Calculated properties

gas-phase dissociation AsMe2(SiMe3)⁺ → AsMe(SiMe3)⁺ (rearranged) + CH3 / ωB97M-V//ωB97X-D3(BJ) (remark: not checked against measurements) / dissociation energy D_0 2.55 eV
zinc-blende GaAs (F-43m), La on Ga's site, neutral, La relaxed off the site / HSE06 (partly with r²SCAN force constants) + T-matrix (remark: not checked against measurements; from a small supercell, whose images affect the defect strongly; rough, as an atom is too loosely held to be harmonic) / lowest resonance frequency in phonon scattering from the phase shifts, including broad resonances 0.74 THz
post-reaction complex of the gas-phase protolysis SiF(NH2)3 + NH3 → Si(NH2)4 + HF, 2S+1 = 1 / ωB97M-V//ωB97X-D3(BJ) (remark: not checked against measurements) / H(298 K) − ΣH(free reactants, 298 K) 44.0 kJ mol⁻¹
wurtzite Al0.67Sc0.33N(0001) film sandwiched between Ti-terminated TiN(111) electrodes under short-circuit conditions, 8 cation planes thick, ordered alloy with zigzag chains of the rarer cation, rock-salt TiN strained to fit the film, abrupt single-domain model, with 1/3 H added for each outermost cation at its top interface, polarized toward the top interface / r²SCAN+rVV10 (remark: not checked against measurements) / bulk ⟨Δz⟩ (mean out-of-plane polar cation–anion offset) 0.50 Å
Ga-Zn-O in the amorphous phase (Ga:Zn at. ratio 1:5), O atom (bonded to 1 Ga and 2 Zn; 3.06 Å from the defect) at an O vacancy holding two H (charge 0; as two H on metals; the missing O was bonded to 4 Zn; nearest metals Zn at 1.6 Å, Zn at 2.1 Å, Zn at 2.1 Å, Zn at 2.7 Å and Zn at 3.5 Å) / r2SCAN (remark: such values missed their lab check; a learned potential made the glass; includes a lasting rearrangement of the glass) / ¹⁷O QCC (C_Q) 5.04 MHz / asymmetry ηQ of the quadrupole coupling tensor 0.41
aqueous SiF3-OSiH3 + HF2⁻ reaction (Si–O cleavage, SiO2 cluster model), explicit solvation by 2 further H2O, 1 mol dm⁻³ etchant, by an associative mechanism / ωB97M-V/SMD//B3LYP-D4 (remark: this method missed its lab check) / Gibbs free energy of the reactant complex relative to the separated reactants at 25 °C 22.4 kJ mol⁻¹ / G(first intermediate, adduct) − G(separated reactants) at 25 °C -20.0 kJ mol⁻¹ / Gibbs free energy ΔG at 25 °C of the second transition state, in which the Si–F bond forms and hydrogen is transferred, referenced to infinitely separated reactants -7.6 kJ mol⁻¹ / G_rel of intermediate 2 (adduct, 25 °C, reference: reactants at infinite separation) -15.0 kJ mol⁻¹ / ΔG(separated reactants → TS3) at 25 °C with 2 H transfers in TS3 -11.8 kJ mol⁻¹ / free energy of adduct intermediate IM3 with respect to the isolated reactants at 25 °C -45.6 kJ mol⁻¹
reaction AlH(hfac)* → Al(hfac)* + H* on Al/Cu-terminated η2-CuAl(001) (axes b < c < a), hfac: hexafluoroacetylacetonate / rev-vdW-DF2 (remark: this method missed its lab check) / intrinsic activation energy of the surface step, from the adsorbed reactant 1.14 eV
In-Ga-Zn oxide (amorphous, 1:2:1 metal atomic ratio), O atom (bonded to 1 In and 2 Ga; to 2 Ga without the defect; 2.86 Å from the defect) at an O vacancy holding one H (charge +1; as H on metal; the missing O was bonded to 1 In and 2 Zn; nearest metals Zn at 1.9 Å, In at 1.9 Å, Zn at 1.9 Å, Ga at 3.5 Å and Ga at 3.7 Å) / HSE06 on r²SCAN geometries (remark: such values missed their lab check; a learned potential made the glass; includes a lasting rearrangement of the glass) / ¹⁷O QCC (C_Q) 4.90 MHz
H abstraction from H2O* forming OH* and H* on Ir(211) functionalized with 1.6 acac per nm², 1.82 nm² cell, acac: acetylacetonate / harmonic transition-state theory on optB88-vdW//rev-vdW-DF2 (remark: the same calculation in rev-vdW-DF2 missed its lab check on clean surfaces' barriers; the layer has a lower arrangement that the search missed; counts from the reactant's rearranged layer; the top may be too high, as its layer is in a higher form than the reactant's; the search may have missed a lower arrangement of the layer; any barrier to entering the layer is left out) / decadic logarithm of the reactive sticking coefficient at 300 °C in the absence of blocking by the layer -1.7
OsAl (Pm-3m), Co on Al's site, rich limits set by the pure elements or spontaneous vacancies, ignoring other compounds / RPBE on r²SCAN geometries (remark: not checked against measurements) / defect formation energy of dissolved Co, Os-rich chemical potentials, bulk Co reference 0.85 eV / defect formation energy of dissolved Co, Al-rich chemical potentials, bulk Co reference 1.58 eV
amorphous In-Ga-Zn oxide (In:Ga:Zn = 2:1:2), In atom (bonded to 4 O; to 5 O without the defect; 1.90 Å from the defect) at an O vacancy (charge 0; the missing O was bonded to 2 In and 1 Zn; nearest metals In at 1.7 Å, In at 1.9 Å, Zn at 2.0 Å, Zn at 2.9 Å and Ga at 3.6 Å) / HSE06 on r²SCAN geometries (remark: such values missed their lab check, which had only other elements; a learned potential made the glass) / ¹¹⁵In quadrupolar coupling constant C_Q -200 MHz
bare (01-12) surface of α-Fe2O3, reaction Fe(OCH3)3* + 3 H* (on O) → Fe vacancy holding 3 H + Fe(OCH3)3(g) at a top Fe atom (originally bonded to 5 O), 1.35 nm² supercell / HSE06-D3(BJ)//r²SCAN+rVV10 (remark: not checked against measurements) / ΔE_des of the etch product 3.73 eV
In-Zn-O in the amorphous phase (In:Zn at. ratio 1:1), O atom (bonded to 3 In and 1 Zn; 3.23 Å from the defect) at an O vacancy (charge 0; the missing O was bonded to 1 In and 3 Zn; nearest metals In at 1.9 Å, Zn at 2.0 Å, Zn at 2.3 Å, Zn at 2.4 Å and In at 2.9 Å) / r2SCAN (remark: not checked against measurements; a learned potential made the glass; it may ionize in a larger cell; with the core hole its sign may differ) / initial-state ΔBE(O 1s) vs. the O mean in the defect-free film -0.06 eV / change in the atom's initial-state O 1s binding energy on introducing the defect -0.30 eV
H–Si(110) (one Si–H bond per top-layer atom), surface Si atom (bonded to 3 Si, and to O of the adsorbate; 0.1 Å above the adsorbate-free surface's top heavy atom) beside reacted hexafluoroacetylacetone (enol) (turned into C5H3F6O2 (with H from the slab, on Si)), adsorption density 0.80 nm⁻² / HSE06 ΔSCF on r²SCAN+rVV10 geometries (remark: its lab check passed, but had no case like this; other products may be lower) / Si 2p3/2 binding energy (referenced to the vacuum level of the adsorbate-free surface, calibrated to one measured line) 105.01 eV / Si 2p3/2 binding energy shift relative to the substrate peak 1.05 eV
bare surface of amorphous InGaZnO4, reaction SiCl4 → SiCl3* + Cl* (dissociative adsorption), cell area 1.16 nm² / transition-state theory on HSE06-D3(BJ)//r²SCAN+rVV10 (remark: r2SCAN+rVV10 missed its lab check on barriers; one patch of a glass that a learned potential made) / common logarithm of the rate coefficient in s⁻¹ for reaction from the adsorbed state at T = 100 °C 8.6 / common logarithm of the rate coefficient in s⁻¹ for reaction from the adsorbed state at T = 200 °C 9.4 / common logarithm of the rate coefficient in s⁻¹ for reaction from the adsorbed state at T = 300 °C 9.8 / common logarithm of the rate coefficient in s⁻¹ for reaction from the adsorbed state at T = 400 °C 10.2
near-interfacial V_O in an amorphous La2O3/HfO2 bilayer, both layers amorphous, d = 0.5 Å from interface 1 into a-La2O3, first shell 1 Hf / 3 La / HSE06 (remark: one site in one model; shallow levels aren't counted; a lower structure may be missing) / stable defect charge at EF − EV = 0, with EV that of a-La2O3 2 e / equilibrium charge state at EF = EC in a-La2O3 -2 e